Calculated properties

We ran DFT-HSE06 on a pair made of a substitutional antimony impurity and a substitutional arsenic impurity in diamond cubic silicon (total magnetic moment 0 μB for q = +2 and 1 μB for q = +1) (remark: the pair isn't bound at some charges) and found that its ε(+2/+1) − E_v is 0.78 eV and its E_c − ε(+2/+1) is 0.36 eV.
When interstitial Fe in MgZn3Se4 (space group P-43m) (an ordered alloy) is calculated with DD-RSH-CAM (remark: a lower state may be missing; less sure for a partly filled d or f shell; this method missed its lab check), the ε(+2/+1) − E_v is 2.46 eV and the E_c − ε(+2/+1) is 0.91 eV.